When Si₃C₂Ge in I4̄m2 ((100)-plane biaxial strain: +1.5%) is calculated with PBEsol, the density of states N(E) averaged over approximately E_F ± 0.2 eV is 0.192 states/eV per atom, the intraband plasma frequency ω_p (isotropic average) is 4.731 eV, the product of resistivity and electron mean free path, averaged over directions is 18.76 10⁻¹⁶ Ω m², the E(ε) − E(0) is 5.601 meV atom⁻¹ and the half-trace of the in-plane stress tensor (compression negative) is 3.576 GPa.
We ran LDA on Au₂AgAl in R3̄m and found that its density of states N(E) averaged over approximately E_F ± 0.2 eV is 0.235 states/eV per atom and its average v_F is 8.701 10⁵ m/s.
When Ti₂NbB₂ in P4/mbm is calculated with r²SCAN+SOC, the density of states N(E) averaged over approximately E_F ± 0.2 eV is 0.775 states/eV per atom.
When TiZrSSe₃ in P3m1 (with the lattice vectors of TiPtSSe₃) is calculated with BEEF-vdW (remark: doubtful: it relaxed to a cell whose proportions differ from the given one's by over 8%), the density of states N(E) averaged over approximately E_F ± 0.2 eV is 0.167 states/eV per atom.
We ran HISS on CoGaGe in F4̄3m and found that its density of states N(E) averaged over approximately E_F ± 0.2 eV is 0.399 states/eV per atom and its average v_F is 9.502 10⁵ m/s.
When ZrWS₂Te₂ in P3m1 (4 GPa) is calculated with rVV10, the density of states N(E) averaged over approximately E_F ± 0.2 eV is 0.508 states/eV per atom.
When SrAg₂P₂ in I4/mmm (with the lattice vectors of SrPd₂P₂) is calculated with r2SCAN, the density of states N(E) averaged over approximately E_F ± 0.2 eV is 0.158 states/eV per atom, the intraband plasma frequency ω_p (isotropic average) is 2.837 eV, the ab-plane unscreened plasma frequency is 2.993 eV, the c-axis Drude plasma frequency is 2.499 eV, the product of resistivity and electron mean free path, averaged over directions is 42.87 10⁻¹⁶ Ω m² and the product of resistivity and electron mean free path in the ab plane is 37.68 10⁻¹⁶ Ω m².
We ran r²SCAN-L on V3Mo3Pd2 in R32 and found that its density of states N(E) averaged over approximately E_F ± 0.2 eV is 1.374 states/eV per atom.
When WMn₂Si in Fm3̄m is calculated with LDA, the density of states N(E) averaged over approximately E_F ± 0.2 eV is 0.431 states/eV per atom, the average v_F is 2.273 10⁵ m/s, the VRH shear modulus G is 143.3 GPa, the Young's modulus E in the Hill approximation is 373.2 GPa, the elastic constant C11 is 514.8 GPa and the elastic constant C12 is 214.5 GPa.
We ran BEEF-vdW on SnFe₃Ge₂ in P6/mmm and found that its density of states N(E) averaged over approximately E_F ± 0.2 eV is 0.875 states/eV per atom, its spin polarization near E_F is -20.42 % and its highest spin moment of any atom is 1.804 μB.
We ran r²SCAN+SOC on GaAl₃N₂As₂ in P3m1 (with the lattice vectors of GaAl₃N₂P₂) and found that its density of states N(E) averaged over approximately E_F ± 0.2 eV is 0.065 states/eV per atom.
We ran PBEsol on MoCu₂ in Fd3̄m and found that its density of states N(E) averaged over approximately E_F ± 0.2 eV is 0.851 states/eV per atom and its intraband plasma frequency ω_p (isotropic average) is 4.210 eV.